Relaxed structures from a DFT study of N on O's site near the interface of Al2O3 on GaN(0001)

They can include metastable forms and reference structures, such as a clean host or a free molecule. Learned potentials proposed many of the starting structures, and made any amorphous part.

A periodic cell (Al52Ga75H4N76O78, net moment 1 μB), relaxed in HSE06:
285
Lattice="11.4785 0 0 -0.4415 11.47 0 -0.3313 -0.3754 23.6772" pbc="T T T"
N 7.86 5.503 0.042
N 0.792 10.095 0.039
N 8.739 2.461 0.116
N 2.524 4.009 0.084
N 10.954 4.791 0.125
N 6.538 0.178 0.237
N 0.335 1.693 0.197
N 4.747 6.271 0.167
N 6.961 8.56 0.154
N 3.903 9.371 0.187
N 1.682 7.068 0.256
N 10.045 7.838 0.289
N 9.155 10.894 0.283
Ga 5.159 1.49 0.676
Ga 2.157 2.199 0.706
Ga 7.353 3.743 0.675
Ga 2.544 10.633 0.744
Ga 10.474 3.015 0.772
Ga 4.311 4.475 0.751
Ga 1.223 5.249 0.803
Ga 9.576 6.009 0.801
Ga 6.554 6.756 0.771
Ga 3.48 7.579 0.817
Ga 0.341 8.363 0.833
Ga 5.667 9.834 0.828
Ga 10.964 11.343 0.8
Ga 8.299 0.735 0.853
Ga 8.684 9.088 0.883
N 5.183 1.448 2.666
N 2.111 2.208 2.676
N 10.5 2.978 2.723
N 7.394 3.735 2.676
N 4.305 4.496 2.714
N 1.226 5.269 2.744
N 6.528 6.793 2.731
N 2.539 10.629 2.708
N 10.951 11.381 2.741
N 8.287 0.697 2.779
N 9.61 6.021 2.751
N 3.435 7.569 2.755
N 0.351 8.337 2.768
N 8.721 9.097 2.806
N 5.646 9.861 2.763
Ga 3.431 0.942 3.344
Ga 5.638 3.222 3.333
Ga 6.506 0.191 3.368
Ga 0.352 1.703 3.361
Ga 8.725 2.49 3.371
Ga 2.547 3.982 3.36
Ga 10.939 4.756 3.386
Ga 7.838 5.505 3.359
Ga 4.761 6.279 3.357
Ga 1.671 7.05 3.392
Ga 10.055 7.809 3.388
Ga 6.954 8.574 3.404
Ga 3.867 9.363 3.371
Ga 0.794 10.119 3.401
Ga 9.177 10.889 3.399
N 6.515 0.185 5.317
N 3.422 0.941 5.303
N 0.346 1.697 5.319
N 8.738 2.473 5.328
N 5.64 3.228 5.295
N 2.538 3.986 5.319
N 10.939 4.752 5.339
N 7.846 5.52 5.311
N 4.756 6.294 5.311
N 1.66 7.046 5.34
N 10.057 7.811 5.338
N 6.963 8.591 5.346
N 3.863 9.361 5.322
N 0.781 10.111 5.344
N 9.182 10.884 5.347
Ga 4.312 4.503 5.926
Ga 6.527 6.798 5.949
Ga 3.428 7.572 5.948
Ga 11.388 -0.08 5.993
Ga 8.285 0.684 5.963
Ga 5.184 1.45 5.95
Ga 2.102 2.205 5.975
Ga 10.507 2.966 5.978
Ga 7.404 3.741 5.95
Ga 1.222 5.262 5.982
Ga 9.608 6.027 5.964
Ga 0.339 8.326 5.981
Ga 8.741 9.095 5.974
Ga 5.632 9.873 5.959
Ga 2.541 10.634 5.973
N -0.079 -0.091 7.949
N 8.288 0.671 7.916
N 5.172 1.452 7.897
N 2.095 2.205 7.937
N 10.517 2.954 7.939
N 7.411 3.742 7.899
N 4.311 4.515 7.871
N 9.604 6.023 7.915
N 6.537 6.816 7.894
N 3.419 7.579 7.896
N 0.337 8.32 7.933
N 8.759 9.093 7.924
N 5.629 9.884 7.905
N 2.527 10.636 7.921
N 1.213 5.259 7.951
Ga 8.735 2.455 8.534
Ga 5.632 3.236 8.502
Ga 2.569 3.984 8.543
Ga 4.762 6.307 8.484
Ga 6.972 8.618 8.517
Ga 3.858 9.37 8.534
Ga 6.507 0.203 8.56
Ga 3.42 0.936 8.586
Ga 0.348 1.673 8.627
Ga 10.902 4.751 8.576
Ga 7.839 5.53 8.555
Ga 1.664 7.059 8.556
Ga 10.06 7.791 8.582
Ga 0.787 10.087 8.61
Ga 9.19 10.881 8.577
N 5.632 3.256 10.427
N 4.775 6.33 10.406
N 6.983 8.666 10.45
N 6.482 0.246 10.511
N 3.395 0.936 10.545
N 8.742 2.456 10.469
N 2.6 3.987 10.506
N 7.811 5.533 10.517
N 1.667 7.033 10.525
N 10.06 7.756 10.537
N 3.842 9.386 10.469
N 9.215 10.886 10.525
N 0.347 1.64 10.627
N 10.873 4.746 10.551
N 0.8 10.024 10.576
Ga 7.394 3.718 11.043
Ga 1.221 5.226 11.002
Ga 10.475 2.932 11.133
Ga 4.382 4.567 11.068
Ga 6.506 6.87 11.066
Ga 3.447 7.591 11.068
Ga 8.766 9.11 11.093
Ga 5.62 9.914 11.067
Ga 8.279 0.674 11.165
Ga 5.145 1.527 11.172
Ga 2.122 2.227 11.207
Ga 0.329 8.24 11.242
Ga 2.537 10.621 11.207
Ga 9.531 6.021 11.269
Ga -0.512 11.274 11.292
H 8.341 0.647 12.705
O 1.095 5.041 12.837
O 6.589 7.361 12.839
O 7.343 3.351 12.868
O 4.839 4.757 12.895
N 3.888 7.405 12.875
O 9.074 8.956 12.923
O 5.357 9.971 12.889
O 4.804 1.95 12.951
O 1.847 2.483 13.05
O 10.405 3.004 13.074
O 9.041 6.13 13.135
O -0.24 10.711 13.09
O 2.571 10.836 13.105
O 0.235 7.863 13.162
Al 5.644 3.309 13.715
Al 8.148 7.661 13.667
Al 0.507 3.601 13.788
Al 5.31 8.337 13.828
Al 8.748 2.89 13.875
Al 0.839 6.384 13.941
Al 4.187 10.846 13.934
Al 4.037 5.924 14.013
Al 10.573 9.208 14.062
Al 1.133 11.158 14.305
Al 2.84 2.446 14.54
O 8.646 1.331 14.757
O -0.293 5.24 14.83
O 2.406 6.205 14.799
Al 9.336 5.73 14.918
O 6.964 8.593 14.862
O 5.519 0.447 15.008
O 4.077 3.729 14.983
O 4.248 9.379 14.976
O 5.092 6.792 15.118
O 9.649 7.621 15.105
O 0.404 0.796 15.161
O 3.026 0.797 15.235
O 6.615 2.977 15.232
O 8.968 4.006 15.176
O 0.717 9.651 15.24
O 9.441 10.241 15.21
Al 10.136 0.495 15.372
O 1.338 3.162 15.364
Al 7.009 1.163 15.58
O 7.542 5.932 15.659
Al 7.965 9.621 15.937
Al 6.507 7.297 16.146
Al 7.463 4.214 16.289
Al 4.49 0.839 16.491
Al 2.397 6.493 16.544
O 7.256 11.079 16.543
Al 0.621 1.969 16.629
Al -0.167 5.047 16.631
Al 4.354 3.997 16.732
Al 4.064 9.145 16.672
O 10.331 1.421 16.848
O 2.566 8.222 16.862
Al 0.975 9.132 16.897
O 9.725 5.813 16.958
O 0.732 6.466 16.951
Al 9.629 7.6 17.026
O 7.976 8.262 17.085
O 6.144 1.419 17.195
O 3.829 2.392 17.26
O 5.931 4.534 17.383
O 3.234 5.229 17.441
O 5.329 8.059 17.364
O 10.769 8.904 17.436
O -0.036 3.537 17.512
O 3.965 10.75 17.452
O 8.505 3.811 17.773
Al 9.573 2.457 18.022
Al 7.153 0.355 18.063
O 1.516 1.4 18.112
O 1.55 9.87 18.484
O 8.496 1.181 18.746
Al 9.062 5.351 18.696
Al 3.293 2.331 18.948
O 9.702 7.214 18.993
Al 5.066 7.687 19.078
Al 10.273 9.312 19.117
Al 1.529 -0.008 19.214
Al 5.891 4.646 19.212
O 5.903 10.795 19.243
O 2.126 3.679 19.349
O -0.634 11.029 19.315
Al 0.304 3.469 19.391
Al 2.93 5.321 19.387
O 4.649 6.021 19.44
O 3.739 8.823 19.427
O 8.681 10.121 19.367
Al 4.083 10.662 19.354
O 10.559 2.196 19.509
O 10.705 4.957 19.454
O 1.679 6.649 19.478
O 3.393 0.618 19.593
Al 9.854 0.504 19.682
O 4.795 3.284 19.671
O 7.539 5.204 19.711
Al 1.935 8.454 19.655
Al -0.196 6.665 19.808
Al 7.108 9.696 19.874
O 6.491 8.106 19.95
O 0.108 8.504 20.078
O 1.579 -0.269 21.139
O 6.729 2.106 21.35
O 0.536 3.629 21.315
O 3.047 5.132 21.308
O 3.97 10.632 21.32
O 9.31 0.634 21.413
O 5.805 4.779 21.531
O 2.032 8.665 21.472
O 3.405 2.289 21.561
Al 5.233 2.95 21.559
O 8.962 3.861 21.591
O 10.777 6.321 21.553
O 7.239 9.764 21.642
Al 3.162 0.465 21.681
Al 7.603 5.134 21.655
O 8.018 6.926 21.73
O 4.823 7.651 21.748
O 10.027 9.268 21.744
Al 0.473 9.604 21.768
Al 8.341 2.141 21.906
Al 2.234 3.644 21.872
Al 10.607 4.524 21.918
Al 6.628 8.074 21.894
Al 4.478 5.902 21.981
Al 3.658 9.014 22.009
Al 9.628 7.529 22.141
Al 8.763 10.481 22.142
H 6.243 -0.228 22.896
H -0.017 1.298 22.856
H 1.346 6.718 22.915
N 3.091 0.517 23.656
N 5.258 2.872 23.656

A periodic cell (Al52Ga75H4N76O78, net moment 1 μB), relaxed in HSE06:
285
Lattice="11.4785 0 0 -0.4415 11.47 0 -0.3313 -0.3754 23.6772" pbc="T T T"
N 7.852 5.497 0.045
N 0.789 10.089 0.05
N 8.733 2.457 0.123
N 2.521 4.009 0.064
N 10.946 4.785 0.127
N 6.529 0.172 0.238
N 0.328 1.69 0.199
N 4.739 6.266 0.178
N 6.953 8.556 0.157
N 3.893 9.363 0.182
N 1.673 7.064 0.261
N 10.033 7.834 0.306
N 9.146 10.896 0.29
Ga 5.149 1.484 0.671
Ga 2.151 2.201 0.696
Ga 7.345 3.739 0.677
Ga 4.301 4.468 0.748
Ga 2.539 10.628 0.744
Ga 10.469 3.011 0.776
Ga 1.219 5.241 0.797
Ga 9.568 6.003 0.805
Ga 6.547 6.751 0.774
Ga 3.47 7.575 0.821
Ga 0.333 8.358 0.84
Ga 5.655 9.828 0.825
Ga 10.959 11.339 0.803
Ga 8.289 0.732 0.857
Ga 8.674 9.089 0.888
N 5.175 1.444 2.664
N 2.102 2.206 2.671
N 10.492 2.974 2.727
N 7.385 3.731 2.678
N 4.296 4.491 2.713
N 1.218 5.263 2.743
N 6.521 6.787 2.735
N 2.531 10.623 2.71
N 10.944 11.376 2.744
N 8.278 0.693 2.783
N 9.601 6.015 2.757
N 3.427 7.564 2.759
N 0.343 8.331 2.775
N 8.711 9.093 2.811
N 5.637 9.855 2.764
Ga 3.421 0.938 3.338
Ga 5.629 3.217 3.331
Ga 6.496 0.186 3.366
Ga 0.345 1.699 3.358
Ga 8.716 2.488 3.371
Ga 2.539 3.978 3.361
Ga 10.933 4.752 3.388
Ga 7.83 5.5 3.363
Ga 4.753 6.273 3.358
Ga 1.662 7.043 3.394
Ga 10.046 7.803 3.392
Ga 6.945 8.568 3.406
Ga 3.858 9.357 3.372
Ga 0.786 10.113 3.402
Ga 9.17 10.884 3.399
N 6.507 0.18 5.317
N 3.41 0.935 5.299
N 0.336 1.691 5.317
N 8.728 2.472 5.327
N 5.632 3.225 5.294
N 2.53 3.982 5.322
N 10.931 4.749 5.343
N 7.835 5.515 5.317
N 4.748 6.288 5.314
N 1.652 7.04 5.344
N 10.048 7.805 5.343
N 6.954 8.583 5.349
N 3.854 9.354 5.324
N 0.771 10.103 5.346
N 9.174 10.877 5.346
Ga 5.173 1.448 5.939
Ga 4.304 4.498 5.929
Ga 11.378 -0.086 5.991
Ga 8.281 0.68 5.953
Ga 2.092 2.199 5.971
Ga 10.498 2.961 5.976
Ga 7.393 3.736 5.955
Ga 1.213 5.258 5.987
Ga 9.597 6.022 5.968
Ga 6.518 6.792 5.956
Ga 3.421 7.564 5.95
Ga 0.33 8.318 5.987
Ga 8.732 9.089 5.975
Ga 5.623 9.866 5.954
Ga 2.531 10.627 5.968
N -0.09 -0.099 7.948
N 8.291 0.669 7.903
N 5.16 1.45 7.884
N 2.083 2.197 7.934
N 10.508 2.948 7.936
N 7.399 3.737 7.908
N 4.304 4.51 7.877
N 9.588 6.017 7.92
N 6.525 6.81 7.905
N 3.414 7.57 7.901
N 0.329 8.308 7.942
N 8.747 9.087 7.928
N 5.62 9.877 7.901
N 2.515 10.626 7.916
N 1.204 5.257 7.959
Ga 6.508 0.206 8.52
Ga 8.728 2.45 8.536
Ga 5.621 3.227 8.507
Ga 2.559 3.976 8.538
Ga 4.753 6.3 8.498
Ga 6.962 8.613 8.521
Ga 3.847 9.364 8.527
Ga 3.409 0.927 8.571
Ga 0.335 1.664 8.625
Ga 10.888 4.745 8.572
Ga 7.827 5.524 8.568
Ga 1.663 7.054 8.57
Ga 10.046 7.785 8.587
Ga 0.773 10.08 8.609
Ga 9.181 10.873 8.579
N 5.615 3.239 10.442
N 4.766 6.319 10.431
N 6.496 0.262 10.452
N 3.389 0.922 10.527
N 8.735 2.455 10.471
N 2.592 3.974 10.499
N 10.857 4.741 10.542
N 7.791 5.528 10.538
N 10.041 7.749 10.543
N 6.962 8.668 10.461
N 3.834 9.384 10.463
N 9.202 10.874 10.53
N 0.332 1.627 10.626
N 1.682 7.029 10.552
N 0.781 10.013 10.574
Ga 1.208 5.213 10.987
Ga 5.607 9.959 11.017
Ga 5.148 1.488 11.136
Ga 10.466 2.927 11.14
Ga 7.38 3.705 11.059
Ga 4.369 4.549 11.072
Ga 6.495 6.875 11.084
Ga 3.464 7.598 11.098
Ga 8.748 9.103 11.113
Ga 8.273 0.673 11.164
Ga 2.11 2.208 11.185
Ga 0.314 8.229 11.242
Ga 2.516 10.61 11.198
Ga 9.521 6.014 11.28
Ga -0.528 11.258 11.302
H 8.311 0.631 12.704
O 1.04 5.008 12.804
O 5.343 10.217 12.83
O 7.314 3.294 12.871
O 4.824 4.692 12.92
O 6.542 7.402 12.871
N 4.025 7.527 12.915
O 9.015 8.932 12.947
O 4.853 1.735 12.971
O 1.865 2.457 13.024
O 10.401 2.986 13.082
O 9.022 6.105 13.148
O 0.192 7.819 13.133
O -0.294 10.676 13.105
O 2.51 10.826 13.075
Al 8.123 7.617 13.709
Al 5.348 8.665 13.723
Al 5.619 3.194 13.752
Al 0.519 3.575 13.773
Al 8.735 2.885 13.895
Al 0.846 6.366 13.911
Al 4.122 11.169 13.917
Al 4.131 5.987 13.955
Al 10.53 9.161 14.086
Al 1.102 11.025 14.308
Al 2.827 2.354 14.528
O 2.46 6.166 14.63
O 8.697 1.321 14.776
O -0.245 5.238 14.846
Al 9.387 5.724 14.938
O 6.865 8.583 14.893
O 4.297 9.538 14.927
O 4.135 3.508 14.979
O 5.614 0.503 15.086
O 9.59 7.622 15.1
O 0.481 0.704 15.242
O 3.163 0.702 15.157
O 6.68 2.971 15.236
O 8.963 4.03 15.168
O 0.671 9.497 15.205
O 9.412 10.236 15.237
O 1.364 3.099 15.324
Al 10.19 0.487 15.397
O 4.859 6.509 15.468
Al 7.093 1.188 15.646
O 7.529 5.963 15.671
Al 7.926 9.617 15.956
Al 6.408 7.261 16.172
Al 7.464 4.234 16.284
Al 2.721 6.556 16.344
Al 4.578 0.889 16.537
Al 0.004 5.214 16.642
Al 4.136 9.273 16.626
O 7.273 11.084 16.597
Al 0.661 2.022 16.655
Al 4.357 3.992 16.697
O 0.908 6.731 16.688
O 10.364 1.559 16.8
O 2.733 8.261 16.772
Al 0.971 8.776 16.817
O 9.834 5.841 16.946
Al 9.554 7.598 17.05
O 7.93 8.264 17.098
O 6.221 1.481 17.261
O 3.847 2.387 17.288
O 5.936 4.508 17.382
O 3.175 5.188 17.392
O 5.352 8.159 17.376
O 10.742 8.845 17.425
O 0.172 3.687 17.506
O 4.028 10.813 17.499
O 8.533 3.852 17.759
Al 9.533 2.462 18.028
Al 7.163 0.352 18.114
O 1.552 1.406 18.112
O 1.518 9.762 18.427
Al 9.074 5.354 18.715
O 8.529 1.174 18.759
Al 3.305 2.319 18.972
O 9.652 7.164 19.005
Al 1.576 -0.065 19.137
Al 5.055 7.708 19.068
Al 10.323 9.365 19.071
Al 5.883 4.638 19.204
Al 2.909 5.338 19.34
O 5.937 10.786 19.291
O -0.606 11.066 19.252
Al 0.334 3.503 19.374
O 2.16 3.675 19.401
O 4.633 6.026 19.373
O 1.619 6.643 19.422
O 8.722 10.119 19.384
Al 4.117 10.656 19.395
O 10.584 2.23 19.457
O 10.702 4.958 19.483
O 3.732 8.827 19.469
O 3.394 0.587 19.598
Al 1.915 8.446 19.65
Al 9.899 0.529 19.694
O 4.817 3.265 19.686
O 7.533 5.184 19.715
Al -0.242 6.676 19.848
Al 7.15 9.662 19.871
O 6.486 8.091 19.953
O 0.07 8.504 20.089
O 1.58 -0.311 21.115
O 0.53 3.629 21.313
O 3.037 5.164 21.292
O 3.971 10.626 21.343
O 9.341 0.644 21.417
O 6.733 2.093 21.359
O 5.792 4.783 21.532
O 2.014 8.627 21.473
O 3.402 2.278 21.551
Al 5.235 2.941 21.556
O 8.957 3.855 21.594
O 10.764 6.324 21.58
O 7.259 9.747 21.64
Al 3.145 0.451 21.675
Al 7.593 5.129 21.653
O 8.011 6.919 21.737
Al 2.238 3.653 21.835
O 4.821 7.64 21.751
O 10.032 9.27 21.782
Al 0.466 9.587 21.779
Al 8.342 2.139 21.918
Al 10.601 4.519 21.917
Al 6.622 8.067 21.898
Al 4.466 5.898 21.996
Al 3.644 8.996 21.998
Al 8.77 10.484 22.147
Al 9.612 7.535 22.16
H 6.233 -0.234 22.897
H -0.03 1.297 22.857
H 1.34 6.719 22.92
N 3.079 0.513 23.653
N 5.252 2.867 23.655

A periodic cell (Al52Ga75H4N76O78, charge -1), relaxed in HSE06:
285
Lattice="11.4785 0 0 -0.4415 11.47 0 -0.3313 -0.3754 23.6772" pbc="T T T"
N 7.863 5.506 0.043
N 0.793 10.098 0.029
N 8.741 2.463 0.108
N 2.526 4.007 0.086
N 10.954 4.797 0.107
N 6.967 8.562 0.149
N 6.542 0.18 0.233
N 0.338 1.696 0.19
N 4.753 6.274 0.16
N 1.688 7.07 0.247
N 3.91 9.376 0.185
N 10.049 7.841 0.274
N 9.157 10.894 0.273
Ga 5.162 1.492 0.674
Ga 2.161 2.198 0.703
Ga 7.357 3.745 0.67
Ga 4.314 4.478 0.743
Ga 2.546 10.633 0.736
Ga 8.305 0.738 0.845
Ga 10.477 3.022 0.756
Ga 1.222 5.25 0.789
Ga 9.581 6.013 0.788
Ga 6.558 6.758 0.765
Ga 3.486 7.581 0.806
Ga 0.344 8.365 0.82
Ga 5.674 9.836 0.823
Ga 10.967 11.345 0.788
Ga 8.691 9.088 0.873
N 5.188 1.449 2.665
N 2.116 2.208 2.672
N 10.505 2.981 2.711
N 7.4 3.736 2.673
N 4.311 4.498 2.708
N 1.229 5.271 2.733
N 9.616 6.024 2.741
N 6.534 6.795 2.726
N 3.44 7.571 2.745
N 2.543 10.631 2.702
N 10.955 11.384 2.732
N 8.292 0.699 2.773
N 0.356 8.341 2.757
N 8.726 9.099 2.797
N 5.652 9.863 2.758
Ga 3.435 0.944 3.341
Ga 5.643 3.223 3.329
Ga 4.766 6.28 3.349
Ga 6.511 0.193 3.366
Ga 0.356 1.707 3.353
Ga 8.732 2.492 3.365
Ga 2.551 3.984 3.352
Ga 10.944 4.758 3.377
Ga 7.845 5.507 3.352
Ga 1.674 7.052 3.381
Ga 10.061 7.81 3.38
Ga 6.96 8.576 3.398
Ga 3.871 9.366 3.363
Ga 0.798 10.122 3.394
Ga 9.182 10.891 3.392
N 6.521 0.185 5.315
N 3.428 0.944 5.3
N 0.352 1.702 5.311
N 8.746 2.474 5.322
N 5.648 3.227 5.291
N 2.544 3.988 5.308
N 10.944 4.754 5.328
N 7.853 5.521 5.304
N 4.763 6.294 5.3
N 1.664 7.048 5.326
N 10.062 7.813 5.328
N 6.968 8.593 5.339
N 3.868 9.364 5.312
N 0.788 10.118 5.336
N 9.188 10.887 5.339
Ga 7.412 3.742 5.947
Ga 4.317 4.503 5.921
Ga 6.534 6.799 5.943
Ga 3.434 7.573 5.937
Ga -0.085 -0.072 5.987
Ga 8.291 0.686 5.961
Ga 5.19 1.451 5.952
Ga 2.108 2.209 5.976
Ga 10.515 2.97 5.979
Ga 1.227 5.263 5.975
Ga 9.616 6.028 5.96
Ga 0.345 8.331 5.971
Ga 8.746 9.097 5.967
Ga 5.635 9.872 5.958
Ga 2.55 10.637 5.972
N -0.074 -0.076 7.94
N 8.293 0.671 7.912
N 5.18 1.449 7.898
N 2.103 2.21 7.935
N 10.529 2.96 7.938
N 7.424 3.742 7.894
N 4.317 4.511 7.86
N 1.219 5.26 7.936
N 9.614 6.025 7.908
N 6.545 6.815 7.883
N 3.427 7.576 7.874
N 0.343 8.331 7.916
N 8.762 9.097 7.913
N 5.629 9.878 7.903
N 2.541 10.64 7.918
Ga 8.75 2.454 8.536
Ga 5.642 3.237 8.497
Ga 4.765 6.305 8.477
Ga 1.671 7.062 8.542
Ga 6.978 8.616 8.514
Ga 3.856 9.355 8.545
Ga 6.512 0.193 8.561
Ga 3.423 0.943 8.597
Ga 0.36 1.682 8.642
Ga 2.574 3.992 8.551
Ga 10.915 4.758 8.585
Ga 7.849 5.533 8.551
Ga 10.067 7.796 8.571
Ga 0.793 10.102 8.595
Ga 9.198 10.883 8.572
N 5.65 3.252 10.416
N 4.78 6.321 10.387
N 6.99 8.659 10.445
N 6.489 0.221 10.512
N 8.766 2.45 10.469
N 2.607 4.005 10.508
N 7.823 5.537 10.51
N 1.662 7.047 10.479
N 10.065 7.767 10.52
N 3.834 9.352 10.477
N 0.804 10.061 10.547
N 9.224 10.886 10.515
N 3.396 0.949 10.557
N 0.365 1.656 10.641
N 10.885 4.759 10.56
Ga 7.416 3.717 11.026
Ga 1.227 5.253 11.025
Ga 4.397 4.567 11.072
Ga 6.497 6.859 11.056
Ga 3.456 7.541 11.126
Ga 8.771 9.111 11.088
Ga 5.612 9.887 11.072
Ga 8.289 0.668 11.162
Ga 5.162 1.518 11.157
Ga 10.498 2.949 11.162
Ga 0.34 8.281 11.185
Ga 2.542 10.62 11.206
Ga -0.066 -0.179 11.294
Ga 2.131 2.261 11.257
Ga 9.541 6.04 11.281
H 8.346 0.607 12.701
O 7.402 3.324 12.845
O 6.46 7.368 12.82
O 4.887 1.91 12.935
O 4.912 4.716 12.881
O 1.177 5.284 12.868
O 9.049 8.924 12.915
O 5.219 9.861 12.871
N 3.467 7.268 12.976
O 1.867 2.668 13.078
O 10.449 3.1 13.073
O 8.975 6.159 13.115
O 0.374 8.03 13.088
O -0.274 10.75 13.092
O 2.539 10.872 13.1
Al 1.701 6.896 13.529
Al 8.034 7.667 13.643
Al 5.727 3.278 13.65
Al 5.035 8.209 13.782
Al 8.815 2.911 13.858
Al 0.507 3.896 13.88
Al 4.151 10.825 13.941
Al 10.572 9.17 14.048
Al 4.026 5.755 14.091
Al 1.109 11.179 14.294
Al 2.78 2.53 14.602
O 8.659 1.354 14.738
O -0.379 5.105 14.907
Al 9.379 5.743 14.871
O 6.959 8.606 14.851
O 5.535 0.394 15
O 4.014 3.871 14.99
O 2.412 6.113 14.976
O 4.141 9.356 14.985
O 5.08 6.796 15.062
O 9.703 7.628 15.106
O 0.407 0.813 15.17
O 3.042 0.856 15.219
O 6.545 2.976 15.234
O 8.876 4.029 15.154
O 9.451 10.238 15.188
O 0.747 9.686 15.254
Al 10.137 0.491 15.363
O 1.324 3.196 15.44
Al 7.008 1.167 15.558
O 7.523 5.967 15.639
Al 7.969 9.624 15.911
Al 6.49 7.328 16.102
Al 7.442 4.242 16.269
Al 4.492 0.838 16.465
O 7.284 11.099 16.522
Al 0.594 1.973 16.636
Al -0.234 5.005 16.645
Al 4.343 4.031 16.746
Al 2.284 6.435 16.667
Al 4.001 9.114 16.681
O 10.317 1.382 16.863
O 2.491 8.186 16.918
Al 0.965 9.197 16.917
O 9.669 5.822 16.999
Al 9.63 7.607 16.997
O 7.983 8.289 17.084
O 6.135 1.405 17.179
O 3.832 2.408 17.233
O 0.671 6.332 17.219
O 5.298 8.041 17.344
O 5.923 4.559 17.382
O 10.778 8.905 17.442
O 3.939 10.743 17.433
O 3.241 5.225 17.53
O -0.128 3.497 17.557
O 8.479 3.799 17.772
Al 7.162 0.356 18.042
Al 9.582 2.465 18.023
O 1.518 1.411 18.12
O 1.566 9.903 18.501
Al 9.044 5.351 18.696
O 8.486 1.186 18.751
Al 3.258 2.328 18.909
O 9.71 7.249 19.029
Al 5.069 7.684 19.066
Al 10.254 9.273 19.128
Al 1.513 0.003 19.23
Al 5.888 4.65 19.207
O 5.897 10.795 19.217
Al 4.075 10.67 19.328
O -0.641 11.009 19.323
Al 0.28 3.457 19.413
O 2.104 3.667 19.373
Al 2.943 5.303 19.422
O 3.749 8.829 19.419
O 8.674 10.123 19.374
O 10.549 2.173 19.538
O 10.668 4.94 19.51
O 4.665 6.029 19.49
O 3.396 0.632 19.593
O 1.724 6.651 19.557
Al 9.843 0.489 19.674
O 4.774 3.3 19.663
O 7.53 5.208 19.717
Al 1.951 8.458 19.657
Al -0.168 6.658 19.77
O 6.491 8.109 19.941
Al 7.097 9.702 19.864
O 0.133 8.51 20.076
O 1.578 -0.249 21.144
O 6.72 2.103 21.347
O 0.532 3.612 21.332
O 3.06 5.109 21.329
O 3.98 10.642 21.313
O 9.298 0.628 21.412
Al 5.226 2.951 21.549
O 5.811 4.769 21.545
O 10.805 6.335 21.549
O 2.047 8.692 21.475
O 3.416 2.287 21.579
O 8.953 3.862 21.594
O 7.229 9.767 21.636
Al 3.172 0.469 21.672
Al 7.602 5.133 21.653
O 8.021 6.925 21.728
O 10.027 9.269 21.729
Al 0.477 9.608 21.75
O 4.83 7.659 21.755
Al 8.337 2.138 21.893
Al 2.233 3.629 21.873
Al 10.603 4.539 21.884
Al 6.633 8.075 21.886
Al 4.488 5.905 21.967
Al 3.671 9.027 22.006
Al 9.639 7.528 22.118
Al 8.759 10.477 22.13
H -0.009 1.302 22.848
H 6.245 -0.224 22.892
H 1.346 6.72 22.906
N 3.096 0.517 23.655
N 5.263 2.872 23.661
